Simulation summary

When the (101) surface of Bi2O2Se (space group I4/mmm) (3.7 Å film) is calculated with optB88-vdW (remark: doubtful: it includes the strain energy of another functional's geometry), the surface energy γ is 0.6 J m-2. When the (0001) surface of alpha-quartz SiO2 (space group P3121) (5.5 Å film) is calculated with DFT (PBEsol), the surface energy γ is 2.3 J m-2. Measurements on SiO2 (quartz, P3121) find a mean surface energy of 0.78 J/m² (powder). When BiSbSeS2 (space group R3m) is calculated with rev-vdW-DF2, the average volume per atom is 26 A^3/atom. We ran DFT (PBEsol) on a 2D form of MgO4Sn3 and found that its unit cell dimension a is 3.878 Å, its b is 7.553 Å, its ⟨dNN⟩ is 2.094 Å, its distance between the outermost atomic planes is 2.383 Å and its mean separation ⟨d⟩ between magnesium and its 4 closest neighbors is 1.987 Å. When MnSe (space group Fm-3m, cubic) is calculated with RPBE (remark: not the ground state), the net magnetic moment μ is 2.2 μ_B/atom. We ran optB88-vdW on aluminum at the silicon position (AlSi) (site 4 of 9) in ordered Ge0.5Si4.5C (space group Cm, monoclinic) (on 1 of 18 sublattice sites) and found that its DOS near EF (about ±0.4 eV) is 0.119 states/eV per atom. We ran MACE-MPA-0 (machine-learned potential) on Zn2Hg6SeSTe6 (space group R3m) and found that its E_f is -0.3 eV/atom. When the (100) surface of GaAl4As5 (space group Imm2) (4.0 Å film) is calculated with DFT (PBEsol), the ⟨dNN⟩ is 2.402 Å, the film thickness (nucleus to nucleus) is 2.499 Å and the shortest interatomic distance is 2.400 Å. When a 2D form of AgP2Se6V (space group C2, monoclinic) (N = 2 layers) is calculated with HSE03, the net magnetic moment μ is 0.2 μ_B/atom. We ran WC on the (110) surface of gray tin (Sn) (H-passivated thin film, t = 18.8 Å) and found that its work function φ is 4.4 eV. When a (11-20)-oriented AsF6K surface (space group R-3, rhombohedral) (d_slab = 3.7 Å) is calculated with HSE06@PBE, the electron affinity is 2.9 eV. We ran DFT (PBEsol) on TiSiCO6 (space group P2) and found that its mass density is 2.540 g cm⁻³, its ⟨dNN⟩ is 1.506 Å, its unit cell dimension a is 4.760 Å, its b is 5.535 Å, its lattice constant c is 5.088 Å and its conventional unit-cell parameter β is 116.2 °. We ran DFT (PBE) on a (001)-oriented anatase-type O2Zr surface (d_slab = 13.5 Å) and found that its electron affinity is 2.8 eV. Experiment gives O2Zr (phase not stated) an electron affinity of 2.07 eV. When a (11-20)-oriented MgSSeZn surface (space group P3m1, trigonal) (d_slab = 10.1 Å) is calculated with PET-MAD-S 1.6 (machine-learned potential), the surface energy γ is 0.4 J m-2. We ran SevenNet-l3i5 (machine-learned potential) on a neutral Nb vacancy (next to 2 As and 4 P) in Nb2AsP (space group Imm2) (under -0.75% of biaxial strain in the (001) plane ({001} on the underlying tetragonal axes), 36-atom cell, from the pure elements) and found that its E_f is 2.4 eV. We ran r2SCAN meta-GGA on the (11-20) surface of PbCdSSe (space group R3m) (10.6 Å film) and found that its calculated band gap is 1.9 eV.